compound & space group & case & theory & surface energy γ [J m-2] \\
\hline
Ca2 Mo1 O6 Ta1 & P2$_{1}$/c, monoclinic & (110) face & r2SCAN+U+rVV10 & 1.69 \\
BaHgGeTe4 & Ama2 & (110) surface & r²SCAN & 0.25 \\